DFT results

Calculations on monoclinic yttrium scandium indium nitride (YSc$_{4}$In$_{3}$N$_{8}$) [Pm, #6] (-1% biaxial strain in the (001) plane) with hybrid DFT (HSE06) yield a calculated smallest valence-to-conduction band gap at the same k-point of 2.251 eV.

Calculations on orthorhombic B1 Ga2 P3 [Imm2, #44] (at 20 GPa) with PBE+D4 yield a calculated smallest valence-to-conduction band gap at the same k-point of 0.909 eV.

With DFT (PBEsol), we obtain for trigonal ordered Na$_{0.5}$Li$_{0.5}$TaO$_{2}$ [P$\bar{3}$m1, #164] (+0.8% biaxial strain in the (0001) plane) an E$_{strained}$ − E$_{unstrained}$ of 2.153 meV atom⁻¹ and a direction-averaged in-plane stress σ$_{ip}$ (positive for tension) of 4.215 GPa.

With DFT (r2SCAN), we obtain for Na2NiCr3O8 [R-3m] a total magnetic moment per atom of 0.57 μ_B/atom.

Calculations on cubic calcium hafnate with DFT (r2SCAN) yield a cell volume per atom of 13.5 A^3/atom.

With GFN1-xTB (tight binding), we obtain for SnSi7 [P-43m] a cell volume per atom of 23.0 A^3/atom.

Calculations on orthorhombic Ge3 Hf3 N8 [Imm2, #44] with DFT (PBE) yield a cell volume per atom of 12.2 A^3/atom.

With DFT (r2SCAN), we obtain for tetragonal Co-Au-In-Sn compound CoAuIn$_{5}$Sn [P4mm, #99] (at 1.5 GPa) a total magnetic moment per atom of 0.10 μ_B/atom.

With optB88-vdW, we obtain for orthorhombic ordered NbW$_{0.5}$Mo$_{0.5}$S$_{4}$ [Pmm2, #25] (remark: doubtful: it includes the strain energy of another functional's geometry) a formation energy per atom of -1.15 eV/atom.

With PET-OMat-S (machine-learned potential), we obtain for MgSn3O4 [Amm2] (remark: without LO-TO splitting) a maximum zone-center phonon frequency (no LO-TO splitting) of 500 cm^-1.

With DFT (PBEsol), we obtain for ZrWN2 [P-6m2] a formation energy per atom of -1.09 eV/atom.

Calculations on Ba2ZrTe4 [I4/mmm] with PET-OMat-S (machine-learned potential) yield a lowest zone-centre optic mode frequency (negative when imaginary) of -42.49 cm^-1.

Calculations on FeB-type HfSi [Pnma] (+2% uniaxial strain along [100], other dimensions held) with DFT (r2SCAN) yield a density of states within about 0.2 eV of the Fermi energy of 0.216 states/eV per atom and a stress along the uniaxial loading direction (positive for tension) of 4.913 GPa.

With SevenNet-0 (machine-learned potential), we obtain for SnGeSb4S8 [Cm] a formation energy per atom of -0.22 eV/atom.

Calculations on ZrAl3-type Pd$_{3}$Tl (+1% biaxial strain in the (110) plane) with PET-OMAD-S (machine-learned potential) yield a cell volume per atom of 16.2 A^3/atom.

Calculations on a sheet of CrSiTe3 (+2% biaxial strain in its plane) with DFT (PBE) yield an E$_{vac}$ − E$_{VBM}$ of 5.22 eV.